Simulation summary

LAK on r2SCAN geometries gives an O atom (neighbours Zn at 1.90 Å (which has 4 O), In at 2.10 Å (5 O), In at 2.12 Å (6 O); 2.37 Å from the defect) at interstitial H (charge -1; as H on metal; nearest metals In at 1.8 Å, In at 2.0 Å, In at 2.9 Å, In at 2.9 Å and In at 3.0 Å) in amorphous In-Zn oxide (In:Zn = 1:1) (remark: such values missed their lab check; a learned potential made the glass; usually not the lowest form at this charge) a ¹⁷O C_Q of 5.01 MHz and an electric-field-gradient (EFG) asymmetry η of 0.27.

LAK on r2SCAN geometries predicts that an O atom (bonded to 2 In and 2 Ga at 1.85 to 2.31 Å) in a-InGaZnO<sub>4</sub> cooled at a rate of 270 × 10¹² K/s (quenched structure 5, no defects) (remark: such values missed their lab check; a learned potential made the glass) has a ¹⁷O C_Q of 2.51 MHz.

DFT (r2SCAN) predicts that an O atom (bonded to 1 In, 1 Ga and 1 Zn; 2.21 Å from the defect) at an O vacancy (charge 0; the missing O was bonded to 2 In and 2 Ga; nearest metals Ga at 1.5 Å, Ga at 1.9 Å, In at 2.4 Å, In at 2.5 Å and Zn at 3.5 Å) in amorphous In-Ga-Zn oxide (In:Ga:Zn = 4:2:3) (remark: such values missed their lab check; a learned potential made the glass; it may ionize in a larger cell) has a ¹⁷O C_Q of 5.58 MHz and an electric-field-gradient (EFG) asymmetry η of 0.36.

DFT (r2SCAN) gives an O atom (bonded to 3 In and 1 Ga; 3.04 Å from the defect) at interstitial H (charge -1; as H on metal; nearest metals In at 1.8 Å, In at 2.0 Å, Ga at 2.4 Å, In at 2.9 Å and In at 3.5 Å) in amorphous indium-gallium oxide (3:1 In:Ga) (remark: such values missed their lab check; a learned potential made the glass; usually not the lowest form at this charge; includes a lasting rearrangement of the glass) a ¹⁷O C_Q of 3.27 MHz and an electric-field-gradient (EFG) asymmetry η of 0.34.

LAK on r2SCAN geometries predicts that an O atom (bonded to 1 In and 2 Zn; 3.52 Å from the defect) at interstitial H (charge -1; as a hydroxyl; nearest metals Zn at 2.3 Å, Zn at 2.5 Å, Zn at 2.6 Å, In at 2.9 Å and Zn at 2.9 Å) in amorphous In-Ga-Zn oxide (In:Ga:Zn = 1:1:2) (remark: such values missed their lab check; a learned potential made the glass; it may ionize in a larger cell; metals trap two of the electrons, and in HSE06 such forms are almost never as stable as charge +1; includes a lasting rearrangement of the glass) has a ¹⁷O C_Q of 3.46 MHz.

LAK on r2SCAN geometries gives an O atom (bonded to 3 In and 1 Zn; to 2 In and 1 Zn without the defect; 3.75 Å from the defect) at an O vacancy holding one H (charge -1; as H on metal; the missing O was bonded to 1 Ga and 2 Zn; nearest metals Zn at 1.6 Å, Ga at 1.6 Å, Zn at 2.2 Å, Zn at 2.6 Å and In at 3.3 Å) in amorphous mixed oxide of indium, gallium and zinc in the atomic proportions 2:1:1 (remark: such values missed their lab check; a learned potential made the glass; the structure isn't a minimum in HSE06; it may ionize in a larger cell; metals trap two of the electrons, and in HSE06 such forms are almost never as stable as charge +1) a ¹⁷O C_Q of -0.79 MHz.

DFT (r2SCAN) gives an O atom (bonded to 1 Ga and 2 Zn at 1.82 to 1.94 Å) in amorphous gallium-zinc oxide (2:1 Ga:Zn) (quenched structure 2, no defects) (remark: such values missed their lab check; a learned potential made the glass) a ¹⁷O C_Q of 5.39 MHz and an electric-field-gradient (EFG) asymmetry η of 0.13.

HSE06 on r2SCAN geometries gives an O atom (bonded to 3 Ga; 3.22 Å from the defect) at interstitial H (charge -1; as H on metal; nearest metals In at 1.8 Å, Zn at 2.0 Å, In at 2.8 Å, Ga at 2.9 Å and Zn at 3.2 Å) in amorphous mixed oxide of indium, gallium and zinc in the atomic proportions 1:3:2 (remark: such values missed their lab check; a learned potential made the glass; usually not the lowest form at this charge) a ¹⁷O C_Q of 5.63 MHz.